DFT results

Compound, Space group, System, Functional, Result
Mn2Cd5Ga, "Pbam, orthorhombic", in the Mn2Zn5Ga lattice, r2SCAN+rVV10, density of states within about 0.4 eV of the Fermi level 0.366 states/eV per atom; spin polarisation near the Fermi level -31.58 %; largest spin moment on one atom 3.173 μB
Fe3Cu, "P63/mmc, hexagonal", -, HSE06, density of states within about 0.4 eV of the Fermi level 0.484 states/eV per atom; spin polarisation near the Fermi level -60.38 %; largest spin moment on one atom 2.959 μB
Ag9InSn2, "P-6m2, hexagonal", -, r2SCAN, density of states within about 0.4 eV of the Fermi level 0.293 states/eV per atom
Fe3Pd2Ni, "Imma, orthorhombic", -, PBEsol, density of states within about 0.4 eV of the Fermi level 0.731 states/eV per atom; spin polarisation near the Fermi level -51.13 %; shear modulus (Hill average) 90.68 GPa; Young's modulus (Hill average) 236.6 GPa; largest spin moment on one atom 2.889 μB; Poisson's ratio (Hill average) 0.304
Li7Mg5Ni4Ag2, "Cm, monoclinic", (001) plane strained biaxially by +1%, HSEsol, density of states within about 0.4 eV of the Fermi level 0.318 states/eV per atom
LaMnSiN, "P4/nmm, tetragonal", spins antiparallel between neighbouring (110) planes, HSE06, density of states within about 0.4 eV of the Fermi level 0.188 states/eV per atom; largest spin moment on one atom 3.061 μB
Au4In3Sn3Sb2, "R3m, rhombohedral", "biaxially strained by +1% in the (0001) plane, cell otherwise fixed", OFR2, density of states within about 0.4 eV of the Fermi level 0.443 states/eV per atom
FeN, I4/mmm, -, BEEF-vdW, density of states within about 0.4 eV of the Fermi level 1.133 states/eV per atom; shear modulus (Hill average) 81.01 GPa; Young's modulus (Hill average) 212.1 GPa; largest spin moment on one atom 2.404 μB; Poisson's ratio (Hill average) 0.309; longitudinal speed of sound in a polycrystal 6.616 km/s
Mn3P, "I-4, tetragonal", uniaxially strained by +1.6% along [001], HSE06, density of states within about 0.4 eV of the Fermi level 0.344 states/eV per atom; spin polarisation near the Fermi level -7.24 %; largest spin moment on one atom 3.289 μB
Fe6Cu3PdNi2, "P4/mmm, tetragonal", "biaxially strained by -2.25% in the (001) plane, cell otherwise fixed", PBEsol, "density of states within about 0.4 eV of the Fermi level 0.822 states/eV per atom; spin polarisation near the Fermi level -40.37 %; largest spin moment on one atom 2.589 μB; energy relative to the unstrained cell 16.41 meV/atom; mean in-plane stress, positive in tension -10.30 GPa"
NiHf, "P31m, trigonal", -, r2SCAN, density of states within about 0.4 eV of the Fermi level 0.819 states/eV per atom
Zn2V3MnO8, "R-3m, rhombohedral", (0001) plane strained biaxially by +1.5%, BEEF-vdW, density of states within about 0.4 eV of the Fermi level 0.572 states/eV per atom; spin polarisation near the Fermi level 91.13 %; largest spin moment on one atom 3.915 μB